formula & system & theory & remark & result \\
\hline
amorphous Ga-Zn oxide (Ga:Zn = 1:2) & O atom (neighbours Zn at 1.86 Å (which has 2 O), Zn at 1.90 Å (4 O), Zn at 2.05 Å (4 O), Zn at 2.10 Å (4 O); 2.67 Å from the defect) at an O vacancy (charge 0; the missing O was bonded to 1 Ga and 3 Zn; nearest metals Zn at 1.4 Å, Ga at 1.7 Å, Zn at 2.5 Å, Zn at 2.7 Å and Zn at 2.8 Å) & r2SCAN meta-GGA & such values missed their lab check; a learned potential made the glass & nuclear quadrupole coupling constant C_Q of ¹⁷O -2.59 MHz; EFG asymmetry parameter η 0.65 \\
amorphous InZnO_x (In/Zn = 2/1) & O atom (bonded to 3 In; to 3 In and 1 Zn without the defect; 1.52 Å from the defect) at interstitial H (charge +1; as a hydroxyl; nearest metals In at 2.6 Å, In at 2.7 Å, In at 2.7 Å, Zn at 2.8 Å and In at 2.9 Å) & LAK on r²SCAN geometries & such values missed their lab check; a learned potential made the glass; includes a lasting rearrangement of the glass & nuclear quadrupole coupling constant C_Q of ¹⁷O 2.66 MHz \\
amorphous In-Ga-Zn oxide (In:Ga:Zn = 2:3:1) & O atom (bonded to 1 In and 2 Ga; 2.53 Å from the defect) at interstitial H (charge -1; as H on metal; nearest metals In at 1.9 Å, In at 2.0 Å, Ga at 3.0 Å, Ga at 3.2 Å and In at 3.4 Å) & r2SCAN meta-GGA & such values missed their lab check; a learned potential made the glass; the structure isn't a minimum in HSE06; usually not the lowest form at this charge; the sign means little, as η is near 1 & nuclear quadrupole coupling constant C_Q of ¹⁷O 4.33 MHz; EFG asymmetry parameter η 0.95 \\
amorphous InGaO_x (In/Ga = 1/2) & O atom (bonded to 2 In and 1 Ga; 2.78 Å from the defect) at an O vacancy holding one H (charge -1; as H on metal; the missing O was bonded to 2 In and 1 Ga; nearest metals In at 1.6 Å, Ga at 1.8 Å, In at 2.5 Å, Ga at 3.1 Å and Ga at 3.3 Å) & HSE06 on r²SCAN geometries & such values missed their lab check; a learned potential made the glass; metals trap two of the electrons, and in HSE06 such forms are almost never as stable as charge +1 & nuclear quadrupole coupling constant C_Q of ¹⁷O 4.69 MHz \\
a-In–Ga–Zn–O with cation ratio In:Ga:Zn = 1:2:1 & O atom (bonded to 2 In, 1 Ga and 1 Zn at 1.97 to 2.17 Å), defect-free quenched configuration #8 & HSE06 on r²SCAN geometries & such values missed their lab check; a learned potential made the glass & nuclear quadrupole coupling constant C_Q of ¹⁷O 2.48 MHz \\
amorphous GaZnO_x (Ga/Zn = 1/5) & O atom (of a hydroxyl; neighbours Zn at 1.97 Å (which has 4 O), Zn at 1.98 Å (4 O), Zn at 2.46 Å (5 O); H at 0.971 Å; 0.97 Å from the defect) at interstitial H (charge +1; as a hydroxyl; nearest metals Zn at 2.3 Å, Zn at 2.3 Å, Zn at 2.5 Å, Zn at 2.6 Å and Zn at 2.6 Å) & HSE06 on r²SCAN geometries & such values missed their lab check; a learned potential made the glass & nuclear quadrupole coupling constant C_Q of ¹⁷O -5.98 MHz; EFG asymmetry parameter η 0.83 \\
amorphous GaZnO_x (Ga/Zn = 5/1) & O atom (bonded to 2 Ga and 2 Zn; 2.88 Å from the defect) at interstitial H (charge -1; as H on metal; nearest metals Ga at 1.6 Å, Ga at 2.6 Å, Ga at 2.7 Å, Ga at 2.8 Å and Zn at 2.9 Å) & HSE06 on r²SCAN geometries & such values missed their lab check; a learned potential made the glass; usually not the lowest form at this charge & nuclear quadrupole coupling constant C_Q of ¹⁷O -3.49 MHz \\
low-density amorphous structure of InGaZnO$_{4}$ at 5.53 grams per cubic centimetre & O atom (bonded to 1 In, 1 Ga and 2 Zn; to 1 Ga and 2 Zn without the defect; 2.86 Å from the defect) at an O vacancy (charge +2; the missing O was bonded to 1 In, 1 Ga and 2 Zn; nearest metals Zn at 1.5 Å, Ga at 2.3 Å, In at 2.4 Å, Ga at 3.2 Å and Zn at 3.3 Å) & HSE06 on r²SCAN geometries & such values missed their lab check; a learned potential made the glass & nuclear quadrupole coupling constant C_Q of ¹⁷O 5.96 MHz \\
am-In$_{2}$O$_{3}$ & O atom (bonded to 4 In; 2.73 Å from the defect) at an O vacancy holding one H (charge +1; as H on metal; the missing O was bonded to 4 In; nearest metals In at 1.9 Å, In at 2.2 Å, In at 2.2 Å, In at 2.7 Å and In at 3.4 Å) & LAK on r²SCAN geometries & such values missed their lab check; a learned potential made the glass & nuclear quadrupole coupling constant C_Q of ¹⁷O -1.14 MHz \\
a-In–Ga–Zn–O with cation ratio In:Ga:Zn = 1:4:1 & O atom (bonded to 3 Ga; 2.83 Å from the defect) at an O vacancy holding one H (charge -1; as H on metal; the missing O was bonded to 1 In and 2 Ga; nearest metals Ga at 1.8 Å, Ga at 2.0 Å, In at 2.5 Å, Zn at 3.3 Å and Ga at 3.4 Å) & HSE06 on r²SCAN geometries & such values missed their lab check; a learned potential made the glass; it may ionize in a larger cell; metals trap two of the electrons, and in HSE06 such forms are almost never as stable as charge +1 & nuclear quadrupole coupling constant C_Q of ¹⁷O 5.99 MHz \\
amorphous InGaO_x (In/Ga = 1/5) & O atom (bonded to 2 Ga; to 1 In and 2 Ga without the defect; 3.09 Å from the defect) at an O vacancy holding one H (charge +1; as H on metal; the missing O was bonded to 1 In and 2 Ga; nearest metals Ga at 1.6 Å, In at 2.3 Å, Ga at 2.7 Å, Ga at 2.9 Å and Ga at 3.2 Å) & LAK on r²SCAN geometries & such values missed their lab check; a learned potential made the glass; includes a lasting rearrangement of the glass & nuclear quadrupole coupling constant C_Q of ¹⁷O 4.80 MHz \\
amorphous In-Zn oxide (In:Zn = 1:3) & O atom (bonded to 1 In and 3 Zn; 3.05 Å from the defect) at interstitial H (charge -1; as a hydroxyl; nearest metals Zn at 2.3 Å, Zn at 2.5 Å, Zn at 2.7 Å, In at 2.7 Å and In at 2.7 Å) & r2SCAN meta-GGA & such values missed their lab check; a learned potential made the glass; it may ionize in a larger cell; metals trap two of the electrons, and in HSE06 such forms are almost never as stable as charge +1 & nuclear quadrupole coupling constant C_Q of ¹⁷O 2.17 MHz; EFG asymmetry parameter η 0.79 \\